Crystal & Space group & Theory & Quadrupole coupling size (As) [MHz] & Highest NQR line (As) [MHz] & Field gradient Vzz (O) [×10²¹ V/m²] & Field gradient's asymmetry (O) & Quadrupole coupling size (O) [MHz] & Highest NQR line (O) [MHz] \\
\hline
ilmenite-type LiAsO3 & R-3 & r²SCAN & 11.5 & 5.73 & -11.4 & 0.85 & 7.06 & 1.91 \\